First-principles data

Formula, Symmetry, Case, Functional, Remark, Result
GaAgCs2F6, #225, -, DFT-PBEsol, -, volume 16.8 Å³/atom
MgHgIn2F10, P-1, -, DFT-PBEsol, -, volume 14.5 Å³/atom
NiCoTe2O2, #99, -, DFT-PBEsol, doubtful: the cell and its end members may not have kept one structure, energy of mixing from NiTeO and CoTeO in the P4/nmm structure -39.20 meV/atom
AgYSSe, #35, -, r2SCAN+D3(BJ)-ATM, -, lowest optical phonon at the zone centre (negative if imaginary) 34.58 cm⁻¹; mean electronic relative permittivity 7.529; long-wavelength refractive index (mean over directions) 2.744
ordered Mg0.75Hg0.25S, #215, -, vdW-DF-cx, -, energy of formation -1.27 eV/atom
Cu2GeS2Se, #44, -, DFT-PBEsol, -, elastic Debye temperature 323.4 K
Al5N2P2As, #160, "under uniaxial strain of -3% in the [1-100] direction, other dimensions fixed", PET-OMat-S (machine-learned potential), -, lowest optical phonon at the zone centre (negative if imaginary) 44.38 cm⁻¹
AgHg2BSe4, I-4, -, PET-OMat-S (machine-learned potential), -, volume 25.0 Å³/atom
YNaK2I6, #146, -, DFT-r2SCAN, without LO-TO splitting, top optical phonon 159 cm-1
K5H4F, R-3m, -, DFT-r2SCAN, -, lowest optical phonon at the zone centre (negative if imaginary) 51.45 cm⁻¹; mean electronic relative permittivity 2.443; long-wavelength refractive index (mean over directions) 1.563; birefringence (extraordinary less ordinary index) -0.009
WTaN2, #157, -, DFT-r2SCAN, doubtful, density of states within about 0.4 eV of the Fermi level 0.491 states/eV per atom
PdCoHf4, #123, -, DFT-PBEsol, -, volume 17.9 Å³/atom